Simulation summary

rev-vdW-DF2 predicts that Al(CH3)F2 adsorbed on Rh(211) (remark: this method missed its lab check on binding energies; some starts fell apart, so it may be short-lived) has a harmonic free energy of adsorption at 10 Pa (200 °C) of -0.59 eV, a harmonic free energy of adsorption at 10 Pa (300 °C) of -0.33 eV and a harmonic free energy of adsorption at 10 Pa (400 °C) of -0.08 eV.

optB88-vdW//rev-vdW-DF2 predicts that Co(acac)2 adsorbed on Co(0001) (acac: acetylacetonate) (remark: the same calculation in rev-vdW-DF2 missed its lab check on binding energies) has a harmonic free energy of adsorption at 10 Pa (200 °C) of -0.91 eV, a harmonic free energy of adsorption at 10 Pa (300 °C) of -0.56 eV and a harmonic free energy of adsorption at 10 Pa (400 °C) of -0.21 eV.